With r2SCAN, we obtain for trigonal AgIn intermetallic in P3m1 a lattice parameter along the a axis of 3.216 Å, a lattice parameter c of 9.439 Å, a calculated density of 8.748 g cm⁻³, a mean nearest-neighbour distance of 2.905 Å, a smallest first-neighbour distance of indium of 2.962 Å and a d_max from In to its first coordination shell of 3.247 Å.
Calculations on monoclinic CsInS₃ (cesium indium sulfide) in P2₁/c with PBE (remark: doubtful: it includes the strain energy of another functional's geometry) yield a formation enthalpy of -0.74 eV atom⁻¹.
With HSE06@PBE, we obtain for monoclinic AgAsO₂ in C2 a theoretical min. direct gap of 3.854 eV.
Calculations on trigonal Hf₂ZrCN₂ in P3m1 with PBE yield a density of states within about 0.2 eV of the Fermi energy of 0.278 states/eV per atom, an intraband plasma frequency ωp (isotropic average) of 6.695 eV, a bare in-plane plasma frequency ωp,ab of 6.954 eV, a c-axis Drude plasma frequency of 6.144 eV, an orientationally averaged ρλ figure of merit of 9.553 10⁻¹⁶ Ω m² and a basal-plane resistivity scaling figure of merit (ρ0λ) of 8.893 10⁻¹⁶ Ω m².